We ran PBEsol on HSE06 geometries on a hafnium-for-aluminum substitution next to a vacancy on the aluminum sublattice (Hf_Al–V_Al) in α-aluminium oxide (R3̄c) (charge +2, spin 2, about C1 symmetry, nucleus: O with 3 Al at 1.84 to 2.01 Å, 3.07 Å from the atom with the most spin) (remark: the ground state is unsure) and found that its ¹⁷O isotropic hyperfine coupling constant is -6.27 MHz, its anisotropic ¹⁷O hyperfine coupling constant b (A∥ = a + 2b) is -22.1 MHz, its ¹⁷O quadrupole coupling constant is -8.07 MHz and its atomic spin population (Voronoi partitioning) is 0.575 electrons.
We ran optB88-vdW//rev-vdW-DF2 on adsorbed CH₃CH₂CH₂N(CH₃)CH₃ on Ni–Si-terminated NiSi(010) (lattice constants ordered b < a < c) (remark: the same calculation in rev-vdW-DF2 missed its lab check) and found that its adsorption energy (negative values indicate binding) is -1.35 eV and its ΔE_form with CH₄, NH₃ and H₂ gases as the energy reference is 2.48 eV.
We ran r2SCAN+rVV10 on the reaction Pb* + 2 F* + SiCl4(g) → Pb vacancy + PbFCl(g) + SiFCl3(g) at a top Pb atom (originally bonded to 7 F) on β-PbF2(111) (1.35 nm² cell) (remark: this method missed its lab check on which materials etch; may include a rearrangement of the surface; the vacancy's form may be peculiar to r2SCAN+rVV10) and found that its overall reaction energy per removed atom is 1.91 eV.
We ran r2SCAN+rVV10 on the etch step SF4(g) → 2 F (each on 1 Hf) + SF2 (on 1 O), with the surface's O-Hf formed, and Hf-O and Hf-O parted (SF4 breaking its S-F bond) on bare amorphous HfO2 (1.19 nm² cell) (remark: not checked against measurements; a lower path may exist; no saddle was found; one patch of a glass that a learned potential made) and found that its activation energy from the initial state is 0.00 eV.